WSi2(110)/1L arsenene contact
functional: r2SCAN+rVV10
change of vacuum level on adding the sheet: 0.011 eV

Pd2PtZn [P4/mmm, No. 123]
functional: DFT-r2SCAN
field gradient Vzz (Pt): -6.21 ×10²¹ V/m²
field gradient's asymmetry (Pt): 0.00

Bi2ZnTiO6 [Cm, No. 8], n-type conduction
functional: HSE06 + spin-orbit coupling
highest power factor over relaxation time (300 K): 3.0 ×10¹⁰ W/(m K² s)

Tl3Np2O7 [P-1]
functional: DFT-r2SCAN
formation energy: -2.29 eV/atom

Sc4MgIr2Ga [R-3m, No. 166]
functional: DFT-r2SCAN
quadrupole coupling size (Ir): 22.7 MHz
highest NQR line (Ir): 11.4 MHz

AgAlTe2 [Pmn21, No. 31]
functional: r2SCAN+rVV10
rms displacement at 298 K (Ag, a): 0.202 Å
rms displacement at 298 K (Ag, b): 0.193 Å
rms displacement at 298 K (Ag, c): 0.196 Å
rms displacement at 298 K (Al, a): 0.129 Å
rms displacement at 298 K (Al, b): 0.125 Å
rms displacement at 298 K (Al, c): 0.128 Å

Ba3ScTe5 [P63/mcm, No. 193]
functional: HSE06 + spin-orbit coupling
undoped Seebeck coefficient (c, 300 K): 1 μV/K
undoped Seebeck coefficient (c, 600 K): 2 μV/K

RbYbZrF7 [Cmcm, No. 63]
functional: DFT-r2SCAN
calculated least direct gap: 0.20 eV
calculated band gap with spin-orbit coupling: 0.00 eV

PuNCl [R-3m, No. 166]
functional: r2SCAN+rVV10
field gradient Vzz (N): -0.75 ×10²¹ V/m²
field gradient's asymmetry (N): 0.28
quadrupole coupling size (N): 0.371 MHz
highest NQR line (N): 0.304 MHz
field gradient Vzz (Cl): 2.51 ×10²¹ V/m²
field gradient's asymmetry (Cl): 0.24

B2O3-II, S_O center, site 4a at 0 0.25 0.93
functional: r2SCAN with HSE06 band edges
unpaired electrons (charge +2): 2

Y2IrZn [Amm2, No. 38]
functional: DFT-r2SCAN
field gradient Vzz (Ir): 16.2 ×10²¹ V/m²
field gradient's asymmetry (Ir): 0.15
quadrupole coupling size (Ir): 320 MHz
highest NQR line (Ir): 160 MHz

Bi2Se3/SnSe2 heterobilayer
functional: r2SCAN+rVV10
interface dipole: 0.006 eV

Hf2AuAl2 [P4/mbm], 197Au Mössbauer spectrum
functional: DFT-r2SCAN
quadrupole splitting (Au): -0.30 mm/s
field gradient Vzz (Au): -2.86 ×10²¹ V/m²
field gradient's asymmetry (Au): 0.00

Ta2NiSe7 [C2/m, No. 12], n-type conduction
functional: r2SCAN + spin-orbit coupling
remark: The undoped crystal's own electrons and holes change the coefficient by 10 μV/K or more up to 10²⁰ per cm³ at 300 K, up to 10²⁰ at 600 K and up to 10²¹ at 900 K, and the second set's often at heavier doping and lower temperature too. Those values, of which some even have their sign reversed, hang on the overlap, and on giving electrons and holes the same relaxation time. r2SCAN can close a real gap. HSE06 gives these bands no gap
Seebeck coefficient at 300 K (doping 1e+20 per cm³): -7 μV/K

K3Ca2HfO6 [C2/m, No. 12]
functional: DFT-r2SCAN
spin wave stiffness: 747 meV Å²
exchange stiffness: 1.6 pJ/m

Ba2Rh3IrSn4 [P-4m2, No. 115]
functional: DFT-r2SCAN
field gradient Vzz (Ir): 6.30 ×10²¹ V/m²
field gradient's asymmetry (Ir): 0.00

Sc2(CN2)3 [R-3c, No. 167], Hf_Sc center, in equilibrium with the phases into which the crystal would decompose
functional: r2SCAN with HSE06 band edges
remark: further charges may be stable
formation energy with Fermi level in mid gap: 0.47 eV

Ba2Cu2RhO6 [R-3m]
functional: DFT-HSE06
calculated band gap: 1.25 eV

Ba5ReN5 [C2/m, No. 12]
functional: r2SCAN+rVV10
formation energy: -0.95 eV/atom

Mg3Pd2Pt2 [C2/m, No. 12]
functional: DFT-r2SCAN
field gradient Vzz (Pt): 4.90 ×10²¹ V/m²
field gradient's asymmetry (Pt): 0.05

Lu [P63/mmc]
functional: B3LYP
magnetic moment: 0.58 μB/atom

NiPt [Cmmm, No. 65]
functional: r2SCAN + spin-orbit coupling
magnetic anisotropy constant: 3.13 MJ/m³
magnetic anisotropy energy: 0.52 meV per magnetic atom
magnetic anisotropy field: 15 T
magnetic hardness parameter: 3.82
bound on the energy product: 54 kJ/m³

La2RhIrAs2O2 [P-4m2, No. 115]
functional: DFT-r2SCAN
field gradient Vzz (Ir): 2.20 ×10²¹ V/m²
field gradient's asymmetry (Ir): 0.00
quadrupole coupling size (Ir): 43.5 MHz
highest NQR line (Ir): 21.7 MHz

PdRhO3 [Cmmm, No. 65]
functional: DFT-HSE06
sizes of the largest moments within atomic spheres (O): 0.31 μB
sizes of the largest moments within atomic spheres (Rh): 0.31 μB

Ba2Sn [Pnma], holes
functional: r2SCAN + spin-orbit coupling
remark: The undoped crystal's own electrons and holes change the coefficient by 10 μV/K or more up to 10¹⁹ per cm³ at 600 K and up to 10²⁰ at 900 K, and the second set's often at heavier doping and lower temperature too. Those values, of which some even have their sign reversed, hang on the gap, and on giving electrons and holes the same relaxation time. r2SCAN usually makes a gap too narrow. HSE06 gives these bands a gap of 0.38 eV
highest power factor over relaxation time (with a coefficient of at least 100 microvolt per K, 600 K): 11 ×10¹⁰ W/(m K² s)

Sr2MgRhO5 [Cmc21]
functional: r2SCAN shifted to the HSE06 gap
direct absorption at 589 nm: 16 per μm

Cd(0001) coating on LiTaO3(11−20) (lithium niobate structure)
functional: r2SCAN+rVV10 with HSE06 band edges
electron barrier: 1.20 eV

Pd(BF4)F [P4/n, No. 85], at 300 K
functional: DFT-r2SCAN
four phonon percent of heat carrying phonons scattering: 24
tunnelling percent of conductivity: 10

amorphous AlN on 3C-SiC
functional: DFT-r2SCAN
remark: a learned potential made the glass; this method failed its lab check
insulator density: 2.978 g/cm³
insulator's optical permittivity: 4.407

double perovskite Ba2ScSbO6, K_Ba center, in the growth that favours it most
functional: r2SCAN with HSE06 band edges
remark: further charges may be stable
formation energy with Fermi level in mid gap: -0.71 eV

CaIr2Al2 [P4/mbm], 193Ir Mössbauer spectrum
functional: DFT-r2SCAN
quadrupole splitting (Ir): -5.67 mm/s
field gradient Vzz (Ir): -36.2 ×10²¹ V/m²
field gradient's asymmetry (Ir): 0.33

Pnnm FeSe2(101) covered by I-42d CdGeAs2(100)
functional: r2SCAN+rVV10 with HSE06 band edges
valence offset (film less substrate): 0.42 eV
conduction offset (film less substrate): -0.69 eV